| Formula | Symmetry | Case | Theory | Remark | Result |
|---|---|---|---|---|---|
| BiSbSeTe2 | - | sheet | PW91 | - | E_vac − E_VBM 5.3 eV |
| 4H-Ag | P63/mmc | (0001) surface, 11.7 Å film | GGA-PBEsol | - | avg. NN distance rNN 2.851 angstrom; film thickness t from the outermost nuclear positions 9.277 angstrom; shortest nearest-neighbor distance 2.850 angstrom |
| SnSi₇ | P3m1 | neutral Si vacancy (site 1 of 7), 32-atom cell | GGA-PBEsol | - | DOS near EF (about ±0.4 eV) 0.169 states/eV per atom |
| zinc-blende SnC | - | - | HSE06@PBE | - | computed band gap 1.3 eV |
| Al₂GaN₂As | P2₁ | - | GGA-PBE | - | arithmetic mean of the Voigt and Reuss shear moduli 72.91 GPa; Hill-averaged Young's modulus 184.1 GPa |
| AlGaIn₂Sb₄ | P4̄m2 | - | r²SCAN | - | length of lattice vector a 4.493 angstrom; lattice parameter c 12.72 angstrom |
| CuAgI₂(112̄0) surface | P3m1 | 4.3 Å film | GGA-PBEsol | - | conduction band minimum below the vacuum level 2.9 eV |
| TiZrC₂ | R3̄m | substitutional Na impurity at the Zr site, 1 in 7 | GGA-PBE | - | length of lattice vector a 3.207 angstrom; lattice parameter c 15.74 angstrom; mean distance between the dopant and its 6 nearest neighbours 2.421 angstrom; volumetric strain based on volume per atom 0.359 % |
| Mg₂Sb₃(112̄0) surface | P3̄m1 | 4.8 Å film | GGA-PBE | - | avg. NN distance rNN 2.848 angstrom; film thickness t from the outermost nuclear positions 2.541 angstrom; shortest nearest-neighbor distance 2.838 angstrom |
| MoWS₃Te | P3m1 | neutral S vacancy (site 1 of 3), 24-atom cell | PBE+D3(BJ) | doubtful | total magnetization of the cell 0.122 Bohr magnetons; largest local spin magnetic moment μ_spin 0.037 Bohr magnetons |
| SnGe | R3m | - | GFN1-xTB (tight binding) | - | V/N 29 Å^3/atom |
| Cu₄ICl₃ | R3m | substitutional Se impurity at the I site, under -1% of biaxial strain in the (111) plane (on the ordered crystal's own axes), 1 in 4 | GGA-PBEsol | - | computed widest gap in the density of states around EF 0.586 eV; computed E_LUMO − E_HOMO 0.000 eV |
| TaMoS2Se2 | P3m1 | neutral S-on-Mo antisite, under -1.5% of biaxial strain in the (0001) plane, 24-atom cell | PBE+D3(BJ) | doubtful | DOS near EF (about ±0.4 eV) 0.547 states/eV per atom |
| Cu2AlGaS4 | I-4 | neutral Al-on-Ga antisite, 32-atom cell | r²SCAN | - | avg. 1NN radial relaxation around the defect (+ outward, − inward) -0.024 angstrom; maximum atomic displacement in the host lattice 0.026 angstrom |
| TiSnSe₄ | - | substitutional In impurity at the Sn site in a sheet, 16.7% In | GGA-PBEsol | - | thickness between the outermost atoms 3.396 angstrom; mean distance between the dopant and its 6 nearest neighbours 2.735 angstrom; relative variation of the area per atom -0.375 % |
| antiperovskite PbSr₃O | - | neutral O vacancy, 40-atom cell, from the pure elements | optB86b-vdW | doubtful: it includes the strain energy of another functional's geometry | E_form 7.0 eV |